Cu6Sn5 (space group No. 15) (η′-phase structure, axes b < c < a, β = 98°, in shear on (110) along [-110], other stresses relaxed) was studied in r2SCAN (remark: not checked against measurements; earlier instabilities weren't tested), where its critical engineering shear strain at the stress peak equals 19.2 %.
Within HISS, the Cl(i)-As(Si) complex in Si (silicon) (net spin 1 μB at charge +1 and 0 μB at charge 0, in a metastable form at charge 0) (remark: one charge is never the lowest (negative U)) is found to have a ΔQ (+1/0) of 7.04 amu^½ Å and a maximum atomic displacement between charge states +1 and 0 of 1.01 Å.